Calculated properties

Crystal & Case & Functional & Remark & Result \\
\hline
N$_2$H$_4$* → NH$_2$NH* + H* on Rh(111) already carrying 9.9 × 10¹⁴ CO/cm² & periodic surface cell of 1.01 square nanometres & harmonic transition-state theory on r²SCAN+rVV10//rev-vdW-DF2 & the same calculation in rev-vdW-DF2 missed its lab check on clean surfaces' barriers; the slab's lower magnetic state isn't used & log10 of the forward rate constant in s⁻¹ at 200 °C -0.5; log10 of the forward rate constant in s⁻¹ at 300 °C 2.0; log10 of the forward rate constant in s⁻¹ at 400 °C 3.7; log10(k$_{rev}$/s⁻¹) at 300 °C, per site at unit coverages 3.5 \\
the reaction Ni(CH2CHCH2)(Cp)* → Ni(Cp)* + CH2CHCH2* on Ni/Si-terminated NiSi(111) precovered with 5.2 Cl per nm² & 1.16 nm² cell & harmonic transition-state theory on r²SCAN+rVV10//rev-vdW-DF2 & the same calculation in rev-vdW-DF2 missed its lab check on clean surfaces' barriers; the layer rearranges into a higher form than its reference, and a lower one may exist; the search may have missed a lower arrangement of the layer; may be too fast, as any rise to the separated fragments isn't counted & log10 of the forward rate constant in s⁻¹ at 200 °C 1.1; log10 of the forward rate constant in s⁻¹ at 300 °C 3.0; log10 of the forward rate constant in s⁻¹ at 400 °C 4.2; log10(s$_r$) at 300 °C, with s$_r$ the reactive sticking coefficient without blocking by the layer -8.0 \\
reaction Mo(C6H6)2* → Mo(cyclo[CCHCHCHCHCH])(C6H6)* + H* on Si-terminated tetragonal MoSi2(112) precovered with 6.1 Cl per nm² & periodic surface cell of 1.65 square nanometres & harmonic transition-state theory on r²SCAN+rVV10//rev-vdW-DF2 & the same calculation in rev-vdW-DF2 missed its lab check on clean surfaces' barriers; the surface itself rearranges; includes a transfer of charge that depends on the cell, and is probably overstated; the layer rearranges into a higher form than its reference, and a lower one may exist; the search may have missed a lower arrangement of the layer; may include a further rebuilding of the surface; only an estimate, as no saddle converged; may be too fast, as any rise to the separated fragments isn't counted & log10 of the forward rate constant in s⁻¹ at 200 °C -2.5; log10 of the forward rate constant in s⁻¹ at 300 °C -0.1; log10 of the forward rate constant in s⁻¹ at 400 °C 1.6 \\
elementary step HI* → H* + I* on Br/Mo(110) (Br precoverage 6.2 nm⁻²) & periodic surface cell of 1.12 square nanometres & harmonic transition-state theory on optB88-vdW//rev-vdW-DF2 & the same calculation in rev-vdW-DF2 missed its lab check on clean surfaces' barriers; the saddle is mainly another motion than the bond's breaking & log10 of the forward rate constant in s⁻¹ at 200 °C 12.2; log10 of the forward rate constant in s⁻¹ at 300 °C 12.4; log10 of the forward rate constant in s⁻¹ at 400 °C 12.5; log10(k$_{rev}$/s⁻¹) at 300 °C, per site at unit coverages -5.8 \\
surface reaction CH$_2$CO_ads → CH$_2$_ads + CO_ads over Ir(100) & - & harmonic transition-state theory on optB88-vdW//rev-vdW-DF2 & the same calculation in rev-vdW-DF2 missed its lab check on barriers & log10 of the forward rate constant in s⁻¹ at 200 °C 8.9; log10 of the forward rate constant in s⁻¹ at 300 °C 9.9; log10 of the forward rate constant in s⁻¹ at 400 °C 10.5; log10(k$_{rev}$/s⁻¹) at 300 °C, per site at unit coverages 1.6; reactive sticking coefficient at 300 °C (log10) 0.0 \\
AlCl2F(a) → AlCl2(a) + F(a) on the Al-terminated (10-11) face of Ni2Al3 & - & harmonic transition-state theory on r²SCAN+rVV10//rev-vdW-DF2 & the same calculation in rev-vdW-DF2 missed its lab check on barriers & log10 of the forward rate constant in s⁻¹ at 200 °C 5.7; log10 of the forward rate constant in s⁻¹ at 300 °C 7.0; log10 of the forward rate constant in s⁻¹ at 400 °C 8.0; log10(k$_{rev}$/s⁻¹) at 300 °C, per site at unit coverages 10.6; reactive sticking coefficient at 300 °C (log10) 0.0 \\
(CH3)2NNH2* → N(CH3)2* + NH2* on C2H5/Ru(0001) (C2H5 precoverage = 4.9 nm⁻²) & 1.02 nm² cell & harmonic transition-state theory on RPBE//rev-vdW-DF2 & the layer has a lower arrangement that the search missed; the barrier may be too high, as the path starts above the reactants' lowest state; the search may have missed a lower arrangement of the layer; may be too fast, as any rise to the separated fragments isn't counted; the reactant is unbound in this method, so this means little & log10 of the forward rate constant in s⁻¹ at 200 °C 0.7; log10 of the forward rate constant in s⁻¹ at 300 °C 2.7; log10 of the forward rate constant in s⁻¹ at 400 °C 4.1 \\
surface reaction ZrF$_2$* + H* → ZrF* + HF* on D0₂₃-structured ZrAl$_3$(110) terminated by Al & - & harmonic transition-state theory on optB88-vdW//rev-vdW-DF2 & the same calculation in rev-vdW-DF2 missed its lab check on barriers; the saddle is only one stage's, and another may be higher; DFT didn't follow the whole path & base-10 logarithm of the per-site forward rate constant in s⁻¹ at 200 °C and unit coverages -11.6; base-10 logarithm of the per-site forward rate constant in s⁻¹ at 300 °C and unit coverages -7.1; base-10 logarithm of the per-site forward rate constant in s⁻¹ at 400 °C and unit coverages -4.0; log10(k$_{rev}$/s⁻¹) at 300 °C, per site at unit coverages 10.9 \\